Calculated properties

Task: estimate the r²SCAN result for Ca2AgSn2 in C2/m.
Answer: absorption cross section per unit volume of a small sphere in water from 400 to 700 nm 14 μm²/μm³ and absorption cross section per unit volume of a small sphere in water from 700 to 1350 nm 5.6 μm²/μm³

Task: estimate the r²SCAN result for SrRh3Si2 in Imma.
Answer: absorption cross section per unit volume of a small sphere in water from 400 to 700 nm 21 μm²/μm³ and absorption cross section per unit volume of a small sphere in water from 700 to 1350 nm 5.3 μm²/μm³